Computed values

[HSE06] interstitial O in amorphous InGaZnO4 of low density (4.75 g/cm³), at a site where it rests at charge 0 as a peroxide ion, with O bonded to Ga at 1.89 Å, In at 2.15 Å, and O bonded to Zn at 2.05 Å, In at 2.22 Å (remark: a learned potential made the glass; not checked against measurements, and a related check on crystals missed; a single hole may be bound too weakly; one site in one model; includes a lasting rearrangement of the glass; a lower form of another sort isn't counted): (0/1-) thermodynamic transition level below the conduction band edge = 0.74 eV, (1-/2-) thermodynamic transition level below the conduction band edge = 1.78 eV, (0/1-) thermodynamic transition level above the valence band edge = 1.86 eV, (1-/2-) thermodynamic transition level above the valence band edge = 0.83 eV